At the HSE06+BSE level, LaYSc2Ge2O10 [C2, #5] shows a refractive index at 589 nm with excitons of 2.039.
At the G0W0+BSE level, MgZn3S2Se2 [R3m, #160] shows a refractive index at 589 nm with excitons of 2.484.
At the HSE06+BSE level, strontium tin oxide [R-3c, #167] shows a refractive index at 589 nm with excitons of 2.073.
At the HSE06+BSE level, SnSi3O8 [P2/m, #10] shows a refractive index at 589 nm with excitons of 1.847.